First-principles data

| Crystal | Symmetry | System | Method | Remark | Result |
|---|---|---|---|---|---|
| monoclinic Pb4S3Se | P21/m, #11 | - | DFT (PBEsol) | - | V/N 26.4 Å3/atom |
| tetragonal intermetallic Rh3NiGa2(1 1 0) surface | P4/mmm, #123 | film thickness 6.3 Å | r2SCAN meta-GGA | - | net magnetization 0.35 μB/atom |
| rhombohedral magnesium chromium oxide (MgCrO3) | R-3, #148 | (0001) face, film thickness 9.1 Å | HSEsol | doubtful | calculated band gap E_g 0.90 eV |
| tetragonal rubidium sodium manganese fluoride (Rb2NaMnF6) | I4/mmm, #139 | (1 0 0) face, film thickness 8.8 Å | HSE06 hybrid DFT | - | largest local magnetic moment (spin contribution) 3.467 Bohr magnetons |
| Heusler MnCo2Si | Fm-3m, #225 | Sb substitutional on Si, substituted fraction x = 1/8 | HSE06 hybrid DFT | - | electronic density of states near the Fermi level (within about 0.4 eV) 0.262 states/eV per atom; degree of spin polarisation around E_F 26.50 %; total magnetization of the cell 41.33 Bohr magnetons; largest local magnetic moment (spin contribution) 3.547 Bohr magnetons |
| orthorhombic EuBrI | Pnma, #62 | S substitutional on Br, substituted fraction x = 1/8 | DD-RSH-CAM | - | calculated largest spacing between adjacent energy levels near the Fermi level 3.392 eV; calculated HOMO-LUMO energy gap ΔE_HL 0.644 eV; total magnetization of the cell 57 Bohr magnetons; largest local magnetic moment (spin contribution) 7.006 Bohr magnetons |
| monoclinic Zr8C4O3 | C2/m, #12 | neutral interstitial H atom, 30-atom simulation cell | r2SCAN+D3(BJ)-ATM | - | electronic density of states near the Fermi level (within about 0.4 eV) 0.335 states/eV per atom |
| Y3AlC | Pm-3m | B substituting for C, 1 in 8 | r2SCAN+D3(BJ)-ATM | - | energy of substitution 1.91 eV |